| compound | symmetry | case | functional | remark | result |
|---|---|---|---|---|---|
| substitutional Cd on the Al site at the 180° domain wall lying in the (11-20) plane of wurtzite AlN | - | armchair IDB, q = -1, 1 defect per 107 Å² of wall, rigid planar wall motion | PBEsol on r2SCAN+rVV10 geometries | not checked against measurements; uncorrected for its images' field, which can attract the wall | barrier to the wall stepping through the defect in the more favourable direction 1.816 eV; E_b (wall step through the defect, harder direction) 1.816 eV; E_a for domain-wall motion past the defect (overall, easy direction) 2.093 eV; overall barrier to wall passage through the defect, higher-barrier direction 2.094 eV |
| clean Rh(111) surface | - | surface Rh atom (bonded to 9 Rh, and to Cl of the adsorbate; level with the adsorbate-free surface's top heavy atom; one of 5 alike) beside the adsorbed product of the step MoOCl4 → MoOCl3* + Cl*, adsorbed at an areal density of 1.01/nm² | r2SCAN ΔSCF on r2SCAN+rVV10 geometries | its lab check passed, but had no case like this; the product may have lower forms | binding energy of the Rh 3d5/2 photoemission line (zero at the Fermi level, calibrated using one measured line) 306.88 eV; Rh 3d5/2 core-level shift with respect to the substrate line -0.34 eV; Rh 3d5/2 CLS in the initial-state approximation, relative to the substrate peak -0.40 eV; screening component of the substrate-referenced rhodium 3d5/2 binding-energy shift 0.06 eV |
| tetragonal (P42/nmc) HfO2 with Ba on 6.25% of the cation sites and compensating vacancies on 3.12% of the O sites | - | clamped to the polar phase's (111) plane at +2% biaxial strain, in its own lowest orientation, one quasi-random Hf30Ba2O62 cell | DFT (PBEsol) | the same calculation in r2SCAN+rVV10 missed its lab check; the tetragonal cell is distorted, and is tetragonal only on average | energy relative to the polar orthorhombic Pca2_1 film 7.9 meV per formula unit |
| scandium trialuminide | Pm-3m | free-standing 1.3 nm thick (110) film, 9 atomic layers thick, Al-terminated top and bottom, top side covered with 4.2 ordered N adatoms per nm², current in the [001] direction at 300 K | DFT (r2SCAN) | not checked against measurements | ballistic conductance per unit width for a Fermi level shift of -0.2 eV 8.65 G₀/nm; ballistic conductance per unit width for a Fermi level shift of -0.1 eV 8.31 G₀/nm; ballistic conductance per unit width for a Fermi level shift of +0.1 eV 7.10 G₀/nm; ballistic conductance per unit width for a Fermi level shift of +0.2 eV 7.12 G₀/nm |
| amorphous indium gallium oxide with an atomic In:Ga ratio of 1:1 | - | In atom (neighbours O at 2.10, 2.11, 2.17, 2.18, 2.19 and 2.21 Å; nearest metal Ga at 3.12 Å; 2.53 Å from the defect) at interstitial H (charge +1; as a hydroxyl; nearest metals In at 2.5 Å, Ga at 2.7 Å, In at 2.7 Å, In at 2.8 Å and Ga at 2.9 Å) | HSE06 ΔSCF on r2SCAN geometries | not checked against measurements; a learned potential made the glass; without the cell's charged background, about 0.2 eV higher per unit of positive charge | XPS chemical shift ΔE_b of the In 3d level relative to its mean in the defect-free film -0.31 eV |
| short-circuited W(110)/ZrO2(001)/W(110) capacitor with a polar Pca2_1 film | - | 8 cation planes thick, bcc W strained to fit the film, abrupt single-domain model, polarization counted from cubic fluorite, with 1/2 F added for each outermost cation at its top interface, polarized away from the top interface | r2SCAN+rVV10 | not checked against measurements; includes any change in the interface's reconstruction | energy change from the stoichiometric interface (relative to F2 at 0 K, uncorrected) -4.14 eV per F added |
| zinc-blende AlAs | F-43m | Si on Al's site next to Te on As's site, charge 0, C3v symmetry, local vibrational mode: the highest of 3, 2-fold degenerate, in a phonon gap | PBEsol at r2SCAN's lattice | its lab check passed, but had no case like this | ω_harm (64-site cell, 1 k-point) 320 cm⁻¹ |
| Mn substituting for Al at the Σ9 (221)[1-10] symmetric tilt grain boundary in CsCl-type RuAl | - | 3.75 solute atoms per nm² | DFT (PBEsol) | the solute's site lies off the boundary plane | Mn solute magnetic moment 2.73 μ_B |
| the aqueous oxidation of the Si-Ge bond of SiH2(GeH3)-GeH3 (a cluster model of SiGe) by HOCl | - | 3 further explicit waters, etchant at 1 mol/L, one-step oxidation | PBE0-D3(BJ)/SMD//B3LYP-D4 | this method missed its lab check; only the oxidant's O transfer was searched, and its Cl transfer may be much faster; ωB97M-V's barriers for Ge and SiGe are far above those from measured etch rates | Gibbs energy of activation at 25 °C taken as the largest increase from the reactants or any preceding minimum 89.1 kJ/mol; log10 of the pseudo-first-order Eyring rate constant per bond in s⁻¹ at 25 °C and 1 mol/L etchant -2.8 |
| quartz (silicon(IV) oxide) | P3_221 | magnesium–vacancy defect pair (Mg_Si–V_O), N↑ − N↓ equivalent to 1 μB at q = +1 and 0 μB at q = 0 | hybrid DFT (HSE06) | such values missed their lab check | emission FWHM at 0 K for electron capture in charge state +1 0.70 eV |
| o-hafnium(IV) oxide | Pca2_1 | nitrogen–tantalum defect pair (N_O–Ta_Hf), charge +1, spin 1/2, on the O site with 3 Hf at a mean 2.10 Å, about C1 symmetry, nucleus: Ta with 1 N at 2.00 Å and 6 O at 2.02 to 2.15 Å, part of the defect, 2.0 Å from the atom with the most spin | r2SCAN on HSE06 geometries | transition-metal guests' couplings missed their lab check; the electron may be partly the host's own; the isotropic part lacks core polarization; in a test radical the isotropic part was over 25% off the all-electron value | anisotropic hf constant b(¹⁸¹Ta) (defined by A∥ = a + 2b) 2.09 MHz |
| amorphous indium gallium oxide with an atomic In:Ga ratio of 3:1 | - | O atom (bonded to 1 In and 2 Ga; to 2 In and 2 Ga without the defect; 3.15 Å from the defect) at an O vacancy (charge +2; the missing O was bonded to 2 In and 1 Ga; nearest metals Ga at 2.1 Å, In at 2.5 Å, In at 2.7 Å, In at 3.1 Å and In at 3.2 Å) | DFT (r2SCAN) | not checked against measurements; a learned potential made the glass; without the cell's charged background, about 0.2 eV higher per unit of positive charge; with the core hole its sign may differ | initial-state ΔBE(O 1s) vs. the O mean in the defect-free film -0.04 eV; initial-state oxygen 1s core-electron binding energy minus that of the same atom without the defect -0.19 eV |
| amorphous gallium zinc oxide with an atomic Ga:Zn ratio of 5:1 | - | O atom (neighbours Ga at 1.80 Å (which has 4 O), Ga at 1.84 Å (3 O); 2.34 Å from the defect) at an O vacancy (charge 0; the missing O was bonded to 3 Ga; nearest metals Ga at 1.2 Å, Ga at 1.7 Å, Ga at 2.6 Å, Ga at 3.1 Å and Ga at 3.1 Å) | HSE06 ΔSCF on r2SCAN geometries | not checked against measurements; a learned potential made the glass; includes a lasting rearrangement of the glass | XPS chemical shift ΔE_b of the O 1s level relative to its mean in the defect-free film -0.84 eV |
| monoclinic zirconium(IV) oxide | - | nickel replacing zirconium (Ni_Zr), charge -2, spin 1, about C1 symmetry, nucleus: O with 2 Zr at 1.97 to 2.09 Å and 1 Ni at 1.98 Å, 1.98 Å from the atom with the most spin | hybrid DFT (HSE06) | - | isotropic ¹⁷O HFCC -23.4 MHz; ¹⁷O anisotropic HFCC A_aniso (A∥ = A_iso + 2A_aniso) -4.70 MHz; ¹⁷O quadrupole coupling constant -1.01 MHz; quadrupolar asymmetry parameter η_Q 0.42; site spin magnetisation (Voronoi-cell integration) 0.045 electrons; site-projected net spin of s character (PAW sphere) 0.005 electrons |
| disilicon dinitride oxide | Cmc2_1 | bismuth replacing silicon (Bi_Si), charge -2, spin 1/2, about C1 symmetry, nucleus: N with 2 Si at 1.67 to 1.68 Å and 1 Bi at 2.24 Å, 2.24 Å from the atom with the most spin | r2SCAN on HSE06 geometries | this charge is never the stable one; in a test radical the isotropic part was over 25% off the all-electron value | ¹⁴N isotropic hyperfine coupling constant 11.7 MHz; ¹⁴N anisotropic hyperfine constant b (A∥ = a + 2b) 1.88 MHz |
| a free-standing (-111) film of 6 cation layers cut from monoclinic (P21/c) HfO2 | - | bare, doped with 1 Be for Hf and 1 O vacancy per 44 Å² cell, dopants in the second cation layer | r2SCAN on r2SCAN+rVV10 geometries | not checked against measurements; includes a move of the O vacancy to the surface | doping-induced shift of the dopant-side vacuum level relative to the far-side vacuum level -0.33 eV |